Ta2TiC2Si (I4mm) was studied in MACE-MPA-0 (machine-learned potential), where its elastic constant C44 equals 45.88 GPa, its Poisson's ratio (Hill average) equals 0.318, its longitudinal speed of sound in a polycrystal equals 5.631 km/s, its transverse speed of sound in a polycrystal equals 2.909 km/s and its elastic Debye temperature equals 406.9 K. Within DFT-LDA, Ag3Ta (Pm-3m) is found to have a volume of 16.6 Å³/atom. BaGa2H2 (P-3m1) was studied in SCAN, where its formation energy equals -0.51 eV/atom. TiCoNiAl (P4mm) was studied in GGA-PBEsol, where its volume equals 12.3 Å³/atom. NiMgNaF6 (P-31c) was studied in r²SCAN, where its largest spin moment on one atom equals 2.210 μB. Fe2CoNi (P4/mmm) was studied in PET-OMat-S (machine-learned potential), where its lowest optical phonon at the zone centre (negative if imaginary) equals 72.39 cm⁻¹. lithium hydrogen sulfide (Ama2) (strained +2.25% in shear between [001] and [010]) was studied in PBE+D3, where its energy relative to the unstrained cell equals 0.664 meV/atom and its shear stress equals 0.596 GPa. InTiLa2O6 (R-3) was studied in GGA-PBEsol, where its formation energy equals -2.92 eV/atom. Within GGA-PBEsol, Ni2PtMn3Sb3 (P3m1) (-3% (0001) biaxial strain) is found to have a lattice constant a of 4.057 Å, a lattice constant c of 10.65 Å, a density of 9.219 g/cm³, a mean distance to the nearest neighbour of 2.509 Å, a shortest distance from Mn to its first shell of neighbours of 2.492 Å and a longest distance from Mn to its first shell of neighbours of 2.928 Å. Within GGA-PBEsol, TaGaSi2 (R3m) (under an applied pressure of 8 GPa) is found to have a density of states within about 0.2 eV of the Fermi level of 0.530 states/eV per atom and a mean Fermi velocity of 3.977 10⁵ m/s. Within DFT-LDA, CsCl-type LaIn (Pm-3m) is found to have an elastic constant C44 of 41.45 GPa and a Poisson's ratio (Hill average) of 0.337. Within r²SCAN, zinc indium selenide (Aem2) is found to have a formation energy of -0.74 eV/atom. Li2BaTa2O7 (I4/mmm) was studied in GGA-PBEsol, where its mean electron effective mass equals 0.42 m_e. CdZn4Te5 (I-4m2) was studied in HSE, where its calculated band gap equals 1.80 eV. A two-dimensional structure of GeBi2Se2Te2 (in-plane uniaxial ε = +1%, ⊥ shortest lattice translation) was studied in r²SCAN (remark: doubtful), where its ionization energy equals 4.57 eV. CdCaAsBr (P-6m2) was studied in GGA-PBE, where its lowest optical phonon at the zone centre (negative if imaginary) equals 32.61 cm⁻¹. GeSiO4 (P1) (ordered, space group C2, 75% unlike pairs) was studied in SCAN (remark: doubtful: it includes the strain energy of another functional's geometry), where its energy relative to the P21 order equals -1.510 meV/atom. Al8CoLu2 (P4/mmm) (under an applied pressure of 12 GPa) was studied in DFT-LDA, where its density of states within about 0.4 eV of the Fermi level equals 0.288 states/eV per atom. Experimentally, MgF2 (phase not stated) has a static permittivity of 5.5 (at radar frequencies). fluorite MgF2 (Fm-3m) was studied in DFT-LDA, where its static dielectric constant equals 8.7. Within GGA-PBEsol, In2Cu3ScO6 (C2/m) is found to have a lattice constant a of 5.680 Å, a lattice constant b of 9.841 Å, a lattice constant c of 6.022 Å, a density of 5.831 g/cm³, a mean distance to the nearest neighbour of 1.902 Å and a β of the conventional cell of 108.3 °. Within DFT-LDA, VZrSi (P4/nmm) is found to have a density of states within about 0.2 eV of the Fermi level of 0.486 states/eV per atom. AlSc2YN4 (Cm) (ε_biax = +2% in the (001) plane, all other strains zero) was studied in GGA-PBEsol, where its mean distance to the nearest neighbour equals 2.186 Å, its shortest distance from Sc to its first shell of neighbours equals 2.170 Å and its longest distance from Sc to its first shell of neighbours equals 2.431 Å. VMn3Na2O8 (R-3m) was studied in RPBE+U, where its calculated band gap equals 0.00 eV. A two-dimensional structure of phosphorus was studied in GGA-PBEsol (remark: without LO-TO splitting), where its highest zone-center phonon frequency equals 465 cm-1. Within GGA-PBE, Ga6PNAs3Sb (Cm) (-0.5% (010) biaxial strain) is found to have a longest distance from As to its first shell of neighbours of 2.476 Å and a strain normal to the (010) plane of 0.317 %. Mo6SiAs (Pm-3) was studied in r²SCAN, where its density of states within about 0.2 eV of the Fermi level equals 0.473 states/eV per atom. Within LDA+U, FeNaCs2F6 (Fm-3m) (remark: doubtful) is found to have a mean electron effective mass of 8.25 m_e. Within PET-OMat-S (machine-learned potential), NiPtRu2 (P4/mmm) (+2.4% axial strain in the [100] direction) is found to have an energy relative to the unstrained cell of 6.102 meV/atom and a uniaxial stress, positive in tension of 5.988 GPa. Within PET-OMat-S (machine-learned potential), CoPtGeSi (P21) is found to have a formation energy of -0.30 eV/atom. As measured, unstrained In2Ag (CuAl2 type, I4/mcm) has a = 6.883, c = 5.615 Å. phi-In2Ag (I4/mcm) (+1.6% (001) biaxial strain) was studied in r²SCAN (remark: doubtful: the k-mesh, or the interpolation on it, may be too coarse), where its lattice constant a equals 6.967 Å, its lattice constant c equals 5.609 Å, its shortest distance from Ag to its first shell of neighbours equals 2.804 Å, its longest distance from Ag to its first shell of neighbours equals 2.988 Å and its strain normal to the (001) plane equals -2.338 %. Within SevenNet-0 (machine-learned potential), CuCoHf2 (P4/mmm) is found to have an elastic constant C44 of 22.63 GPa, a Poisson's ratio (Hill average) of 0.427, a longitudinal speed of sound in a polycrystal of 3.694 km/s, a transverse speed of sound in a polycrystal of 1.318 km/s and an elastic Debye temperature of 176.3 K. Within r²SCAN, NiRu2 (P-3m1) is found to have a volume of 12.8 Å³/atom.